isolated slab with 3 metal-atom layers built from bulk non-polar Pbcn HfO2 in the (111) orientation, 4.9 x 5.7 x 5.2 Å reference cell for hkl, uncovered surfaces by r²SCAN+rVV10 (remark: not checked against measurements) → bulk energy difference ΔE, parent phase minus monoclinic (P21/c) phase 120.4 meV per cation
freestanding (100)-oriented tetragonal Hf0.5Zr0.5O2 (P42/nmc) thin film with a thickness of 8 cation layers, clean (1×2) surface unit cell, Hf planes alternating with Zr planes, indexed to a 3.6 × 3.6 × 5.2 Å bulk cell by PBEsol on r²SCAN+rVV10 geometries (remark: not checked against measurements) → bulk energy difference ΔE, parent phase minus monoclinic (P21/c) phase 106.7 meV per cation
freestanding (110)-oriented tetragonal ZrO2 (P42/nmc) thin film with a thickness of 6 cation layers, Miller indices refer to a 3.6 × 3.6 × 5.2 Å cell, 1 O per 26 Å² cell on each surface replaced by 2 Cl each by one-shot HSE06 on r²SCAN+rVV10 orbitals and geometries (remark: not checked against measurements) → bulk energy difference ΔE, parent phase minus monoclinic (P21/c) phase 96.6 meV per cation